According to r2SCAN+rVV10, TiTe$_5$ (titanium telluride) (Cm) has a states at Fermi level with spin-orbit coupling of 0.008 per eV per atom.

According to r2SCAN+U, Sr5Ca3Mn5Ti3O24 (P1) has a gap slope with pressure of 21.2 meV/GPa, a calculated gap slope with log volume of -3.94 eV, a calculated least direct gap slope with log volume of -3.84 eV, a log moment slope with log volume of 0.51 and a hydrostatic bulk modulus of 186 GPa.